{"compound": "chalcopyrite AgGaS2", "method": "AMSET without the carriers' screening of phonons (r²SCAN's bands fitted to HSE06's, with spin-orbit coupling)", "ratio of POP to total scattering rate for electrons in the pristine crystal at room temperature [%]": 85, "n-type power factor anisotropy at room temperature (AMSET, best-axis peak over worst-axis value at the same doping)": 1.0, "maximum n-type power factor along the best axis at room temperature (AMSET) [μW/(cm K²)]": 3.1, "electrical conductivity at an electron concentration of 10¹⁹ cm⁻³ and 300 K (AMSET) [S/cm]": 227, "electron mobility at n = 10¹⁹ cm⁻³ and 300 K (AMSET) [cm²/Vs]": 141}
{"compound": "rhombohedral Bi3InS6", "space_group": "R3m, #160", "method": "AMSET without the carriers' screening of phonons (r²SCAN's bands fitted to HSE06's, with spin-orbit coupling)", "ratio of POP to total scattering rate for electrons in the pristine crystal at room temperature [%]": 87, "n-type power factor anisotropy at room temperature (AMSET, best-axis peak over worst-axis value at the same doping)": 301.7, "maximum n-type power factor along the best axis at room temperature (AMSET) [μW/(cm K²)]": 4.0, "electrical conductivity at an electron concentration of 10¹⁹ cm⁻³ and 300 K (AMSET) [S/cm]": 92, "electron mobility at n = 10¹⁹ cm⁻³ and 300 K (AMSET) [cm²/Vs]": 58}
{"compound": "orthorhombic CuCdVO4", "space_group": "Cmcm, #63", "method": "AMSET without the carriers' screening of phonons (r²SCAN's bands fitted to HSE06's, with spin-orbit coupling)", "ratio of POP to total scattering rate for electrons in the pristine crystal at room temperature [%]": 94, "n-type power factor anisotropy at room temperature (AMSET, best-axis peak over worst-axis value at the same doping)": 5.4, "maximum n-type power factor along the best axis at room temperature (AMSET) [μW/(cm K²)]": 4.3, "electrical conductivity at an electron concentration of 10¹⁹ cm⁻³ and 300 K (AMSET) [S/cm]": 1, "electron mobility at n = 10¹⁹ cm⁻³ and 300 K (AMSET) [cm²/Vs]": 1}
{"compound": "hexagonal Ga4TeSe3", "space_group": "P63mc, #186", "method": "AMSET without the carriers' screening of phonons (r²SCAN's bands fitted to HSE06's, with spin-orbit coupling)", "ratio of POP to total scattering rate for electrons in the pristine crystal at room temperature [%]": 94, "n-type power factor anisotropy at room temperature (AMSET, best-axis peak over worst-axis value at the same doping)": 1.9, "maximum n-type power factor along the best axis at room temperature (AMSET) [μW/(cm K²)]": 8.4, "electrical conductivity at an electron concentration of 10¹⁹ cm⁻³ and 300 K (AMSET) [S/cm]": 381, "electron mobility at n = 10¹⁹ cm⁻³ and 300 K (AMSET) [cm²/Vs]": 238}
{"compound": "orthorhombic GeSe2", "space_group": "Fdd2, #43", "method": "AMSET without the carriers' screening of phonons (r²SCAN's bands fitted to HSE06's, with spin-orbit coupling)", "ratio of POP to total scattering rate for electrons in the pristine crystal at room temperature [%]": 94, "n-type power factor anisotropy at room temperature (AMSET, best-axis peak over worst-axis value at the same doping)": 2.0, "maximum n-type power factor along the best axis at room temperature (AMSET) [μW/(cm K²)]": 9.2, "electrical conductivity at an electron concentration of 10¹⁹ cm⁻³ and 300 K (AMSET) [S/cm]": 12, "electron mobility at n = 10¹⁹ cm⁻³ and 300 K (AMSET) [cm²/Vs]": 8}
{"compound": "orthorhombic Cd2ZnSe3", "space_group": "Imm2, #44", "method": "AMSET without the carriers' screening of phonons (r²SCAN's bands fitted to HSE06's, with spin-orbit coupling)", "ratio of POP to total scattering rate for electrons in the pristine crystal at room temperature [%]": 97, "n-type power factor anisotropy at room temperature (AMSET, best-axis peak over worst-axis value at the same doping)": 1.0, "maximum n-type power factor along the best axis at room temperature (AMSET) [μW/(cm K²)]": 2.8, "electrical conductivity at an electron concentration of 10¹⁹ cm⁻³ and 300 K (AMSET) [S/cm]": 361, "electron mobility at n = 10¹⁹ cm⁻³ and 300 K (AMSET) [cm²/Vs]": 226}
{"compound": "defect chalcopyrite HgIn2Te4", "method": "AMSET without the carriers' screening of phonons (r²SCAN's bands fitted to HSE06's, with spin-orbit coupling)", "ratio of POP to total scattering rate for electrons in the pristine crystal at room temperature [%]": 97, "n-type power factor anisotropy at room temperature (AMSET, best-axis peak over worst-axis value at the same doping)": 1.5, "maximum n-type power factor along the best axis at room temperature (AMSET) [μW/(cm K²)]": 4.1, "electrical conductivity at an electron concentration of 10¹⁹ cm⁻³ and 300 K (AMSET) [S/cm]": 490, "electron mobility at n = 10¹⁹ cm⁻³ and 300 K (AMSET) [cm²/Vs]": 306}
{"compound": "triclinic Ta2S9", "space_group": "P-1, #2", "method": "AMSET without the carriers' screening of phonons (r²SCAN's bands fitted to HSE06's, with spin-orbit coupling)", "ratio of POP to total scattering rate for electrons in the pristine crystal at room temperature [%]": 80, "n-type power factor anisotropy at room temperature (AMSET, best-axis peak over worst-axis value at the same doping)": 2.5, "maximum n-type power factor along the best axis at room temperature (AMSET) [μW/(cm K²)]": 9.3, "electrical conductivity at an electron concentration of 10¹⁹ cm⁻³ and 300 K (AMSET) [S/cm]": 11, "electron mobility at n = 10¹⁹ cm⁻³ and 300 K (AMSET) [cm²/Vs]": 7}
{"compound": "monoclinic Zn3TeS2", "space_group": "Cc, #9", "method": "AMSET without the carriers' screening of phonons (r²SCAN's bands fitted to HSE06's, with spin-orbit coupling)", "ratio of POP to total scattering rate for electrons in the pristine crystal at room temperature [%]": 97, "n-type power factor anisotropy at room temperature (AMSET, best-axis peak over worst-axis value at the same doping)": 1.0, "maximum n-type power factor along the best axis at room temperature (AMSET) [μW/(cm K²)]": 2.9, "electrical conductivity at an electron concentration of 10¹⁹ cm⁻³ and 300 K (AMSET) [S/cm]": 258, "electron mobility at n = 10¹⁹ cm⁻³ and 300 K (AMSET) [cm²/Vs]": 161}
{"compound": "monoclinic Cd4GeSe6", "space_group": "Cc, #9", "method": "AMSET without the carriers' screening of phonons (r²SCAN's bands fitted to HSE06's, with spin-orbit coupling)", "ratio of POP to total scattering rate for electrons in the pristine crystal at room temperature [%]": 98, "n-type power factor anisotropy at room temperature (AMSET, best-axis peak over worst-axis value at the same doping)": 1.1, "maximum n-type power factor along the best axis at room temperature (AMSET) [μW/(cm K²)]": 2.2, "electrical conductivity at an electron concentration of 10¹⁹ cm⁻³ and 300 K (AMSET) [S/cm]": 168, "electron mobility at n = 10¹⁹ cm⁻³ and 300 K (AMSET) [cm²/Vs]": 105}
{"compound": "Mg2SnGeN4", "space_group": "Pmn21", "method": "AMSET without the carriers' screening of phonons (r²SCAN's bands fitted to HSE06's, with spin-orbit coupling)", "ratio of POP to total scattering rate for electrons in the pristine crystal at room temperature [%]": 64, "n-type power factor anisotropy at room temperature (AMSET, best-axis peak over worst-axis value at the same doping)": 1.3, "maximum n-type power factor along the best axis at room temperature (AMSET) [μW/(cm K²)]": 4.7, "electrical conductivity at an electron concentration of 10¹⁹ cm⁻³ and 300 K (AMSET) [S/cm]": 285, "electron mobility at n = 10¹⁹ cm⁻³ and 300 K (AMSET) [cm²/Vs]": 178}
{"compound": "tetragonal Ag2ZnSiTe4", "space_group": "I-4, #82", "method": "AMSET without the carriers' screening of phonons (r²SCAN's bands fitted to HSE06's, with spin-orbit coupling)", "ratio of POP to total scattering rate for electrons in the pristine crystal at room temperature [%]": 87, "n-type power factor anisotropy at room temperature (AMSET, best-axis peak over worst-axis value at the same doping)": 1.6, "maximum n-type power factor along the best axis at room temperature (AMSET) [μW/(cm K²)]": 12.9, "electrical conductivity at an electron concentration of 10¹⁹ cm⁻³ and 300 K (AMSET) [S/cm]": 254, "electron mobility at n = 10¹⁹ cm⁻³ and 300 K (AMSET) [cm²/Vs]": 159}